Crystal  Case  Theory  Remark  Common logarithm of the uptake rate on bare Si normalized to that on SiO₂ at 400 °C
bare (100) face of silicon (asymmetric dimers, p(2×2) periodicity) versus noncrystalline SiO₂ carrying 4.1 OH groups per square nanometre  initial uptake of B2H6 with no inhibitor, precursor at 10 Pa  transition-state theory on r2SCAN+rVV10 (no better than guessing on published processes)  this method missed its lab check on sticking probabilities; first steps on ideal surfaces, not a film's selectivity; one patch of a glass that a learned potential made; the slab has a lower form; this approach missed its lab check on selectivity; uptake on bare Si may be too low  6.0